Calculated properties

cubic CdO2 (100) surface
functional: r²SCAN
IP: 4.84 eV

defect chalcopyrite CdIn2Te4 (I-4, #82)
functional: G0W0 from r²SCAN (with r²SCAN's spin-orbit coupling added)
calculated lowest direct G₀W₀ quasiparticle gap including SOC: 1.60 eV
calculated G0W0+SOC direct–fundamental gap difference: 0.00 eV

calcio-olivine (Ca2SiO4), Cl interstitial (Cl_i)
functional: r²SCAN
interstitial chlorine binding energy: -1.86 eV
effective volume of one added chlorine atom: 15.6 Å3
Cl-induced change in net cell magnetic moment (one atom added): 1 μB

Sc3AgS (Pnma, #62), neutral Ag vacancy (VAg), Ag-rich growth conditions
functional: r²SCAN
formation enthalpy: 1.70 eV

Sr8Pt7SnTe8O48 (P312, #149)
functional: r²SCANh
volume: 14.1 A^3/atom

Ca2Ge3O8 (C2/m, #12)
functional: HSE06
calculated direct band gap: 5.41 eV
ρ: 4.68 g/cm³
decomposition energy (negative if stable): 16 meV/atom

Sc15IrGe32 (Cm, #8)
functional: r²SCAN
ΔEf: -0.52 eV per atom

Li2ZnGeTe4 (112) surface (I-4, #82)
functional: r²SCAN+rVV10
surface energy per unit area: 0.47 J m-2

SrTi2O5 (Cmcm, #63)
functional: DD-r²SCANH with spin-orbit coupling
smallest vertical gap relative to the band gap Eg, both from DD-r2SCANH: 0.02 eV

CsCl-type USb
functional: r²SCAN
ΔEf: -0.58 eV per atom
experimental value: USb (Fm-3m): formation enthalpy = -138.5 kJ/mol (298.15 K, direct reaction calorimetry)

Sr2Ag3In (Cm, #8)
functional: r²SCAN
volume: 26.6 A^3/atom

Zr6AlN (R-3, #148)
functional: r²SCAN
ΔEf: -0.59 eV per atom

NiRh3B3 (R-3, #148)
functional: r²SCAN
shear modulus: 76 GPa
Young modulus: 207 GPa

Cu2ZnGeTe3S (Cm, #8)
functional: HSE06+D3
ΔEf: -0.28 eV per atom

LaNi2Cu3 (P6/mmm)
functional: r²SCAN
ΔEf: -0.20 eV per atom
experimental value: formation enthalpy = -107.5 kJ/mol, or -0.1857 eV/atom (298 K)

ordered Ta2.5Nb0.5C2 (C2/m, #12)
functional: r²SCAN
magnetic moment per atom: 0.00 μB per atom

Ca7CuZn24O32 (001) surface (P1, #1)
functional: r²SCAN
surface energy per unit area: 0.82 J m-2

Ba6Sb3O2 (I4/mmm)
functional: r²SCAN
magnetic moment per atom: 0.00 μB per atom

GeSiSe3 (P21/c)
functional: optB86b-vdW
calculated energy band gap: 1.54 eV

Ca2Co2Cl (P63/mmc)
functional: r²SCAN
shear modulus: 24 GPa
Young modulus: 63 GPa

Mo15Se19 (P63/m, #176)
functional: r²SCAN
ρ: 6.17 g/cm³
decomposition energy (negative if stable): 47 meV/atom
cohesive energy per atom: 4.48 eV per atom
density of states at the Fermi level: 0.50 per eV per atom

alpha-LiGaO2 (10-14) surface
functional: r²SCAN+rVV10
χ (semilocal DFT): 1.36 eV
ionisation energy I at the semilocal level: 6.50 eV

Ti3Ta2C4 (C2/m, #12)
functional: r²SCAN
shear modulus: 165 GPa
Young modulus: 400 GPa

RbErS2 (R-3m, #166)
functional: r²SCAN+rVV10
shear modulus: 32 GPa
Young modulus: 79 GPa

MgHg2S3 (Imm2, #44), Tl dopant on a Mg site (TlMg)
functional: a hydrogen-like model (on r²SCAN+rVV10's band mass)
remark: a hydrogen-like estimate
donor level below the CBM: 0.01 eV
distance of the deepest charge transition level from the closer band edge: 0.01 eV

post-perovskite MgGeO3 (Cmcm), (130) surface
functional: r²SCAN+rVV10
surface energy per unit area: 1.42 J m-2

LiMgPtAl (331) surface (F-43m, #216)
functional: PBEsol
surface energy per unit area: 1.23 J m-2

Ba8Bi4O3 (I4/mmm)
functional: r²SCAN+rVV10
ρ: 6.27 g/cm³
decomposition energy (negative if stable): 96 meV/atom
cohesive energy per atom: 4.22 eV per atom
density of states at the Fermi level: 0.67 per eV per atom

Ag2CuAsO4 (112) surface (P1, #1), alternative termination
functional: r²SCAN
remark: may be polar
surface energy per unit area: 0.56 J m-2

cubic In2Ge2O7 (110) surface
functional: r²SCAN
remark: may be polar
surface energy per unit area: 1.66 J m-2

LaSi (Cmcm)
functional: PBEsol
average formation energy E_f for a vacancy set: 1.97 eV

Ni7B3 (P63mc, #186), Si interstitial (Si_i)
functional: r²SCAN
Si-induced change in net cell magnetic moment (one atom added): 0.00 μB